With PBEsol, we obtain for a (110) slab of AlYSi (No. 63) (14.8 Å thick film) a surface energy γ of 1.59 J m-2.

Calculations on a (111) slab of L12 Pd₃Fe (4.5 Å thick film) with PET-OMat-S (machine-learned potential) yield a surface energy γ of 1.42 J m-2.